## PbSb2O6-type strontium metaantimonate, at 300 K
DFT (r2SCAN) results
frequency below which phonons contribute 50% of κ_L in 100 nm grains: 88 1/cm
frequency below which phonons contribute 90% of κ_L in 100 nm grains: 299 1/cm

## BaY2MgO5 (space group No. 71), n-type carriers
HSE06+SOC results
(PF/τ)_max (300 K): 3.7 ×10¹⁰ W/(m K² s)
(PF/τ)_max (600 K): 10 ×10¹⁰ W/(m K² s)
(PF/τ)_max (900 K): 19 ×10¹⁰ W/(m K² s)

## CaCrO(AsO4) (space group C2/c)
r2SCAN+U and HSE06 results
largest ω_LO among the polar modes: 887 1/cm

## ZnHfO3 (space group No. 167), positive charge carriers (holes)
HSE06+SOC results
Seebeck coefficient α for a doping density of 1e+18/cm³ at 600 K: 749 uV/K
Seebeck coefficient α for a doping density of 1e+19/cm³ at 600 K: 551 uV/K
Seebeck coefficient α for a doping density of 1e+20/cm³ at 600 K: 355 uV/K
Seebeck coefficient α for a doping density of 1e+21/cm³ at 600 K: 180 uV/K

## Ba3CoScO6 (space group No. 167), at 300 K
r2SCAN+U results
v_median of heat carriers along the axis of largest κ: 2.8 km/s
median lifetime of heat-carrying phonons along the direction of highest thermal conductivity: 2.8 ps

## ε-iron oxyhydroxide, at 600 K
r2SCAN+U results
κ_ph: 6.2 W m-1 K-1
lattice thermal conductivity without isotope scattering: 6.2 W m-1 K-1
lattice thermal conductivity κ_L for 100 nm grains: 4.9 W m-1 K-1
phononic thermal diffusivity: 1.5 mm²/s
constant-volume heat capacity: 3.98 MJ/(m³ K)
anharmonic linewidth/frequency (heat-capacity-weighted, %): 4.3

## α-lanthanum sulfide
r2SCAN+rVV10 results
root-mean-square displacement of lanthanum atoms along a at 298 K: 0.085 Å
√⟨u_b²⟩ of La at 298 K: 0.075 Å
root mean square atomic displacement (La, ∥ c, 298 K): 0.083 Å
root-mean-square displacement of sulfur atoms along a at 298 K: 0.091 Å
√⟨u_b²⟩ of S at 298 K: 0.088 Å
root mean square atomic displacement (S, ∥ c, 298 K): 0.089 Å

## Bi4MgO8 (space group No. 2)
DFT (r2SCAN) results
optical permittivity ε_opt: 6.47
ε_ionic: 40.1
real part of the refractive index: 2.54
optical birefringence: 0.225
optical reflectivity at photon energies below E_g: 0.190
electronic polarizability: 30.5 Å³ per formula unit

## Ag2AlBS4 (space group I-4)
DFT (r2SCAN) results
remark: signs depend on the cell's orientation
piezoelectric strain tensor component d14: 17.4 pC/N
piezoelectric strain tensor component d15: -3.4 pC/N
piezoelectric strain tensor component d31: -3.2 pC/N
piezoelectric strain tensor component d36: 1.0 pC/N

## MgZrPd2Sb2 (space group I-42d)
DFT (r2SCAN) results
average self-force constant of Mg: 63 N/m
average self-force constant of Zr: 168 N/m
average self-force constant of Pd: 130 N/m
average self-force constant of Sb: 145 N/m

## BiGeTe3 (space group No. 12), n-type carriers
HSE06+SOC results
largest ratio of power factor to scattering time at 600 K with a thermopower of at least 100 μV/K in magnitude: 32 ×10¹⁰ W/(m K² s)

## AgCuGa2Se4 (space group No. 82), positive charge carriers (holes)
r2SCAN+SOC results
remark: The undoped crystal's own electrons and holes change the coefficient by 10 μV/K or more up to 10¹⁸ per cm³ at 600 K and up to 10¹⁹ at 900 K, and the second set's often at heavier doping and lower temperature too. Those values, of which some even have their sign reversed, hang on the gap, and on giving electrons and holes the same relaxation time. r2SCAN usually makes a gap too narrow. HSE06 gives these bands a gap of 1.28 eV
Seebeck coefficient α for a doping density of 1e+18/cm³ at 600 K: 584 uV/K
Seebeck coefficient α for a doping density of 1e+19/cm³ at 600 K: 436 uV/K
Seebeck coefficient α for a doping density of 1e+20/cm³ at 600 K: 256 uV/K
Seebeck coefficient α for a doping density of 1e+21/cm³ at 600 K: 121 uV/K

## AgRuF5 (space group No. 15)
r2SCAN and HSE06 results
low-frequency dielectric constant: 5.1

## Cu2MgSiTe3S (space group Cm)
r2SCAN and r2SCAN+rVV10 results
remark: signs depend on the cell's orientation
ionic contribution to the Pockels coefficient r42: -0.59 pm/V
ionic contribution to the Pockels coefficient r23: 0.14 pm/V
ionic contribution to the Pockels coefficient r51: 0.02 pm/V
ionic contribution to the Pockels coefficient r13: -0.46 pm/V
ionic contribution to the Pockels coefficient r33: -0.22 pm/V
ionic contribution to the Pockels coefficient r53: 0.44 pm/V

## SrSnTe2 (space group R-3m), at 300 K
r2SCAN+rVV10 results
100 × F_cubic/F_harmonic at classical thermal displacements: 24
% of heat-carrying phonon scattering from 4ph processes: 23
Wigner coherence term as a percentage of total κ_L: 11

## V2Si4O11 (space group P-1)
r2SCAN+U results
remark: without LO-TO splitting
highest Γ-point phonon frequency: 1256 1/cm

## wurtzite MgSe (space group P63mc)
r2SCAN+rVV10 and r2SCAN results
remark: signs depend on the cell's orientation
piezoelectric polarisation per unit strain, e15: -0.16 C m⁻²
piezoelectric polarisation per unit strain, e31: -0.21 C m⁻²
piezoelectric polarisation per unit strain, e33: 0.48 C m⁻²

## BaBiPtO6 (space group No. 149)
DFT (r2SCAN) results
phonon band center: 307 1/cm
Debye temperature Θ_D based on the mean phonon frequency ⟨ω⟩: 589 K
max. phononic bandgap width: 54 1/cm
zero-point energy: 57.1 meV per atom
specific heat c_v at 298 K: 0.283 J g⁻¹ K⁻¹

## C2H14Mn2N2O10P2 (space group No. 1)
r2SCAN+U+rVV10 and HSE06 results
maximum thickness-shear-mode (TSM) coupling coefficient k²: 6.7 %
maximum effective transverse piezoelectric coefficient e_31,f: 0.44 C m⁻²
maximum energy harvesting figure of merit: 2.9 GPa

## K3NbO(HF2)F5 (space group No. 15)
DFT (r2SCAN) results
Tr(ε_∞)/3: 2.07

## FeVF6 (space group No. 148)
r2SCAN+U results
root-mean-square displacement of Fe along one axis at 0 K: 0.040 Å
root-mean-square displacement of V along one axis at 0 K: 0.039 Å
root-mean-square displacement of F along one axis at 0 K: 0.064 Å

## HgCd5O6 (space group No. 12), at 300 K
DFT (r2SCAN) results
100 × F_cubic/F_harmonic at classical thermal displacements: 23
% of heat-carrying phonon scattering from 4ph processes: 11

## Rb2Li2GeO4 (space group P-1)
DFT (r2SCAN) results
remark: without LO-TO splitting
highest Γ-point phonon frequency: 766 1/cm

## Ga2Se2S (space group Cc)
DFT (r2SCAN) results
single-crystal elastic constant C11: 54.3 GPa
single-crystal elastic constant C12: 19.5 GPa
single-crystal elastic constant C13: 12.3 GPa
single-crystal elastic constant C22: 64.2 GPa
single-crystal elastic constant C23: 17.0 GPa
single-crystal elastic constant C33: 95.5 GPa